Computed values

Compound	Symmetry	System	Theory	Result
As$_2$Fe$_4$Sc(100) surface	P4$_2$/mnm	slab thickness = 10.4 Å	DFT (r2SCAN)	DOS near E$_F$ (about ±0.2 eV) 0.671 states/eV per atom; spin polarization ratio near the Fermi energy -20.60 %; largest on-site spin moment 2.839 Bohr magnetons
Sc4ZnC2Bi	P-6m2	(11-20) surface, 6.7 Å film	DFT-PBEsol	DOS near E$_F$ (about ±0.2 eV) 0.458 states/eV per atom